Simulation summary

At the r2SCAN+U level, CoPdF6 (space group #148) shows a bandgap pressure coefficient α_P of 6.5 meV/GPa, a calculated bandgap volume deformation potential α_V of -0.26 eV, a calculated direct band gap deformation potential ∂E_g,dir/∂ln V of 0.10 eV, a fractional change in magnetic moment per fractional change in volume of -0.02 and an incompressibility K of 40.3 GPa. At the r2SCAN+rVV10 level, PdC10N2H10I2 (space group #12) shows a B_0 of 10 GPa. At the DFT (r2SCAN) level, La4NiGe2 (space group #11) shows a lanthanum 5d occupation number per atom of 2.1, a band center ε_5d − E_F of occupied La states of -1.75 eV, a lanthanum 4f occupation number per atom of 0.2, a band center ε_4f − E_F of occupied La states of -1.40 eV, a nickel 3d occupation number per atom of 8.8 and a band center ε_3d − E_F of occupied Ni states of -2.31 eV. According to r2SCAN+U, CrSnF5 (space group Immm) has an E(VB) − E(VB−1) in the spin channel of the valence-band maximum of 0.72 eV. At the r2SCAN shifted to the HSE06 gap + SOC level, Pa2PoO7 (space group #166) shows a refractive index perpendicular to the c axis at 589 nm of 2.47 and a n (E ∥ c, λ = 589 nm) of 2.53. At the r2SCAN+U level, Rb2VO(P2O7) (space group #62) shows an electron band mass of 15.00 mₑ. According to DFT (r2SCAN), Pd5AgAl6 (space group #10) has a real relative permittivity (n² − k²) at 633 nm of -5.7 and an imaginary permittivity ε″ at 633 nm of 1.6. At the r2SCAN+rVV10 level, Ag2HgCl6 (space group #14) shows a largest on-site spin moment (sphere-integrated) of 0.20 μ_B.